With WC, we obtain for the (100) surface of CdHg2S3 (Imm2) (4.1 Å film) (remark: doubtful: it includes the strain energy of another functional's geometry) a surface energy per unit area of 0.31 J/m^2. Calculations on Ag_Ti in Hf₂NbTi₂C₅ (#166) (1 in 8) with r²SCAN+SOC yield an electronic density of states near the Fermi level (within about 0.4 eV) of 0.282 states/eV per atom. With LDA, we obtain for Sr_Y in YNi₂Zn₃ (#191) (1 in 6) (remark: doubtful: it includes the strain energy of another functional's geometry) a ΔE_sub of 1.22 eV. Calculations on the (001) surface of ZrGe3 (Cmcm) (9.6 Å film) with r2SCAN yield a workfunction of 4.32 eV. With PBEsol, we obtain for a (1 0 0) slab of Ga₂AsSb (#4) (11.4 Å film) an electronic density of states near the Fermi level (within about 0.2 eV) of 0.259 states/eV per atom. Calculations on CsRbV₂N₄ (#216) with PBEsol yield a VRH shear modulus G of 40.66 GPa, a VRH-averaged elastic modulus E of 108.8 GPa, an elastic stiffness coefficient c11 of 147.3 GPa, an elastic stiffness coefficient c12 of 94.21 GPa, an elastic stiffness coefficient c44 of 54.14 GPa and a VRH Poisson's ratio of 0.338. With r2SCAN, we obtain for a (1 0 0) slab of ScCoFeGe₂ (#119) (7.7 Å film) (remark: doubtful) a surface energy per unit area of 1.49 J/m^2. Calculations on Ir_Zn (site 1 of 8) in zinc sulfide (#156) (3.12% Ir) with TASK (remark: doubtful: the moment doesn't fit the electron count, so bands are partly filled on this k-mesh) yield a total magnetic moment per cell of 1.222 μB and a highest spin magnetic moment among all atomic sites of 0.787 μB.